DFT results

r²SCAN run on CoPd2Pt6 [P-6m2, #187] finished: relative change in magnetic moment per unit volumetric strain, (dM/M)/(dV/V) = 0.56, incompressibility K = 234 GPa
r²SCAN+rVV10 run on ZnIn2Cl4 [P2_1, #4] finished: Zn 3d orbital occupancy per atom = 10, DOS-weighted average of E − E_VBM over occupied Zn 3d states = -6.13 eV, In 5s orbital occupancy per atom = 1.9, DOS-weighted average of E − E_VBM over occupied In 5s states = -1.96 eV, In 5p orbital occupancy per atom = 0.8, Cl 3p orbital occupancy per atom = 5.5
r²SCAN run on Mn5SiC [Cmcm, #63] finished: DOS at the Fermi level = 0.56 per eV per atom
r²SCAN run on Sc6IrCu5 [Cmmm, #65] finished: bulk modulus = 106 GPa